Simulation summary

ZrNbAl$_4$ in P6/mmm, no. 191 by SevenNet-0 (machine-learned potential) (remark: doubtful: the cell and its end members may not have kept one structure) => E$_{mix}$ (ref. NbAl$_2$ and ZrAl$_2$, both P6/mmm) -22.93 meV/atom